KAgCl$_{2}$ (P$\bar{4}$m2) / GGA-PBEsol / lowest Γ-point phonon frequency excluding acoustic modes (imaginary reported as negative) 24.04 cm-1
Nb$_{2}$Ti$_{2}$GeSi (P4mm) / HSE / lowest Γ-point phonon frequency excluding acoustic modes (imaginary reported as negative) 90.66 cm-1
A-type Y2O3 (P-3m1) / HSE12 / lowest Γ-point phonon frequency excluding acoustic modes (imaginary reported as negative) 142.8 cm-1
CaMg$_{5}$As$_{4}$ (P$\bar{3}$m1) / r²SCAN / lowest Γ-point phonon frequency excluding acoustic modes (imaginary reported as negative) 63.23 cm-1 / average κ$_{L}$ at 300 K 2.290 W/mK / lattice thermal conductivity perpendicular to the c axis at 300 K 2.353 W/mK / κ$_{L}$,c(300 K) 2.166 W/mK / directionally averaged lattice thermal conductivity at 300 K without isotope scattering 2.313 W/mK